compound & space group & theory & average nearest-neighbor distance at the 4-coordinate N site [Å] \\
\hline
Ga5AlNSb5 & Cm & PBE & 2.167 \\
Ga₃AlN₃As & Cm, no. 8 & r2SCAN & 1.999 \\